Simulation summary

Compound  Symmetry  Functional  Reuss bulk modulus at 300 K by a learned potential [GPa]
MnAl$_{2}$Te$_{4}$  #82  a learned potential, Reuss's bound at 300 K, on a structure that the potential relaxed and DFT didn't  32.6
MgNi$_{2}$Sn  #225  a learned potential, Reuss's bound at 300 K, on a structure that the potential relaxed and DFT didn't  115.8